DFT results

compound & method & remark & thermochemical threshold energy at 0 K [eV] \\
\hline
gas-phase dissociative electron attachment e⁻ + SnMe2(SiH3) → SnMe2 + SiH3⁻ & r²SCAN-D4//ωB97X-D3(BJ) & not checked against measurements & 0.38 \\
the gas-phase dissociative electron attachment e⁻ + GaCl2(NMe2) → GaCl2⁻ + NMe2 & ωB97M-V//ωB97X-D3(BJ) & not checked against measurements & 0.02 \\
reaction NO$_{2}$(g) + e⁻ → NO(g) + O⁻(g) & ωB97M-V//ωB97X-D3(BJ) & not checked against measurements & 1.63 \\
the gas-phase dissociative ionization e⁻ + SiMeBr → SiMe + Br⁺ + 2 e⁻ & CCSD(T)//ωB97X-D3(BJ) & not checked against measurements & 15.48 \\
the gas-phase dissociative ionization e⁻ + TeMe(NHMe) → Te(NHMe) + CH3⁺ + 2 e⁻ & ωB97M-V//ωB97X-D3(BJ) & not checked against measurements & 11.86 \\
ionizing collision of an electron with a free PFCl molecule producing PCl + F⁺ + 2e & ωB97M-V//ωB97X-D3(BJ) & not checked against measurements & 22.36 \\
gas-phase dissociative electron attachment e⁻ + MoCpBr2 → MoBr2⁻ + Cp & ωB97M-V//ωB97X-D3(BJ) & not checked against measurements & 1.26 \\
the gas-phase dissociative ionization e⁻ + ZnEt(SH) → Zn(SH) + C2H5⁺ + 2 e⁻ & PBE0-D3(BJ)//ωB97X-D3(BJ) & not checked against measurements & 10.90 \\
reaction W(CO)$_{5}$(N$_{2}$)(g) + e⁻ → W(CO)$_{5}$⁻(g) + N$_{2}$(g) & B2GP-PLYP-D3(BJ)//ωB97X-D3(BJ) & not checked against measurements & -1.03 \\
gas-phase electron-impact dissociative ionization e + ZrCl$_{2}$(NH$_{2}$)$_{2}$ → ZrCl(NH$_{2}$)$_{2}$⁺ + Cl + 2e & PBE0-D3(BJ)//ωB97X-D3(BJ) & not checked against measurements & 11.45 \\
the gas-phase ion-pair formation e⁻ + SiF(NMe2)3 → Si(NMe2)3⁺ + F⁻ + e⁻ & PBE0-D3(BJ)//ωB97X-D3(BJ) & not checked against measurements & 8.51 \\
the gas-phase dissociative ionization e⁻ + TaF(OH) → Ta(OH) + F⁺ + 2 e⁻ & r²SCAN-D4//ωB97X-D3(BJ) & not checked against measurements; a ground state's spin is unsure & 24.60 \\